Within r2SCAN+rVV10, silicon (111), monolayer hydrogen-terminated (one H per top Si atom), after 0.9 H per nm² are replaced by bromine (1.15 nm^2 surface supercell) (remark: from a provisional projection) is found to have a mean ICOHP of the intact Si–Si back bonds before modification, for surface Si bonded to 1 Br of the added atoms of -5.55 eV and a mean ICOHP of remaining silicon–silicon back bonds after the modification at surface Si attached to 1 added Br of -5.57 eV.